crystal, symmetry, system, theory, remark, result, experimental value
monoclinic BiSb3SeTe5, "Cm, monoclinic", "neutral interstitial Sb, 30-atom cell, from the pure elements", PBE+D3, doubtful: it includes the strain energy of another functional's geometry, formation energy E_f 2.5 eV, -
Ga4As3P, P-43m, -, DFT-LDA, -, vt (polycrystal) 3.068 km/s; θD from the mean sound velocity 364.0 K, -
tetragonal aluminium tantalate, "I41md, tetragonal", -, HSE06@PBE, -, theoretical band-gap energy 4.6 eV, -
wurtzite magnesium telluride(10-10), -, 15.8 Å film, DFT (PBEsol), -, electron affinity (EA) 3.5 eV, -
orthorhombic PtPdSi2(0 1 0), "Pmc21, orthorhombic", 18.2 Å film, DFT (PBEsol), -, work function 4.7 eV, -
RbBSe3, P21/c, -, DFT-LDA, doubtful, average electron effective mass 0.88 m_0, -
trigonal aluminum antimonide, "P3m1, trigonal", "neutral Al vacancy defect, under +2.25% of biaxial strain in the (0001) plane, 36-atom cell", DFT (PBE), "doubtful: the moment doesn't fit the electron count, so bands are partly filled on this k-mesh", net spin magnetic moment per cell 1.368 μ_B; highest spin moment of any atom 0.310 μ_B, -
AlN, Fm-3m, "In substituting for Al, 1 in 27", HSE06@PBE, -, theoretical widest band gap in the vicinity of the Fermi level 5.731 eV; theoretical occupied-unoccupied gap 5.731 eV, "undoped AlN (wurtzite, P63mc): band gap 5.9 eV (300 K)"
willemite-II silicon nitride, "I-43d, cubic", "neutral Si vacancy defect, 28-atom cell", DFT (PBEsol), -, net spin magnetic moment per cell 4 μ_B, -
monoclinic Co3Ni3Sn4S4, "Cm, monoclinic", -, DFT (PBEsol), -, unit-cell parameter a 9.216 Å; b-axis length 5.323 Å; unit-cell edge length c 9.279 Å; crystal density 7.406 g cm⁻³; average nearest-neighbor distance 2.289 Å; angle between the a and c axes of the conventional cell 109.7 deg, -
Ge4S2SeTe, Pm, -, HSE06@PBE, -, theoretical band-gap energy 0.5 eV, -
monoclinic LaYC2I2, "Cm, monoclinic", "2D form, 2 layers", WC, -, theoretical band-gap energy 0.0 eV, -
MgZnO2, P3m1, "neutral Mg vacancy (site 3 of 3), 36-atom cell, from the pure elements", vdW-DF, doubtful: it includes the strain energy of another functional's geometry, formation energy E_f 8.8 eV, -
W, Im-3m, "(110) surface, 6.7 Å film", vdW-DF-cx, -, DOS within ~0.2 eV of EF 0.900 states/eV per atom, -
tetragonal hafnia, -, -, DFT (PBEsol), doubtful, harmonic average of the effective mass of holes over crystal directions 1.256 m_0, -
hexagonal HfNi3(0001), "P63/mmc, hexagonal", 12.9 Å film, r2SCAN meta-GGA, doubtful, DOS within ~0.2 eV of EF 0.366 states/eV per atom, -